Computed values

We ran mTASK on wurtzite ZnSe and found that its calculated E_gap is 3.09 eV. In experiments on it, the band gap is 2.8 eV (wurtzite, 300 K, direct).
When SnS₂ (space group I4/mcm, No. 140) is calculated with HSE06, the DOS near EF (about ±0.4 eV) is 0.031 states/eV per atom.
We ran GGA-PBEsol on Zn₃CdTe₄ (space group Amm2, No. 38) (remark: without LO-TO splitting) and found that its highest-frequency Γ mode without LO–TO splitting is 189 cm⁻¹.
When ZnSiN₂ (space group I4̄2d, No. 122) (-2% biaxial strain in the (110) plane) is calculated with GGA-PBEsol, the wavenumber of the lowest-lying optical phonon at the Brillouin zone centre (negative if imaginary) is 178.1 cm⁻¹, the mean electronic dielectric constant ε∞ is 5.226 and the orientationally averaged refractive index in the long-wavelength limit is 2.286. Measurements on ZnSiN2 (Pna21) find a refractive index of 2.179 (film, at 676.4 nm, in the basal plane, TE min guided mode, assumed to be n_x).
We ran LAK on CsCaI₃ (space group Cmcm, No. 63) (remark: doubtful: it includes the strain energy of another functional's geometry) and found that its heat of formation is -1.98 eV per atom.
We ran rev-vdW-DF2 on TaS₂ (space group R3̄m, No. 166) and found that its wavenumber of the lowest-lying optical phonon at the Brillouin zone centre (negative if imaginary) is 220.6 cm⁻¹.
We ran optB88-vdW on HfZrW4 (space group F-43m) and found that its average volume per atom is 18.5 Å³ per atom.
We ran MACE-MPA-0 (machine-learned potential) on HfTiCu (space group P4/nmm, No. 129) and found that its Voigt–Reuss–Hill shear modulus is 47.36 GPa, its VRH Young's modulus is 124.8 GPa, its elastic constant C11 is 180.8 GPa, its elastic constant C12 is 66.24 GPa, its elastic constant C13 is 99.46 GPa and its elastic constant C33 is 133.4 GPa.